Calculated properties

crystal	space group	case	functional	result
strontium zirconium tin oxide (Sr₂ZrSnO₆)	P2₁/c	(0 1 0)-oriented surface, slab thickness = 5.8 Å	HSE	E_vac − E_CBM 1.72 eV
intermetallic Cu₇Al	R3̄m	(112̄0)-oriented surface, slab thickness = 6.4 Å	GGA-PBEsol	DOS within ~0.2 eV of E_F 0.304 states/eV per atom